vdW-DF3-opt2 gives AgCd2GaSe2S2 [Fmm2] an effective mass of electrons of 0.08 m₀. HSE06 gives ordered Hf0.5Ti1.5SnC3 [P3m1] (remark: doubtful) an effective mass of electrons of 1.06 m₀.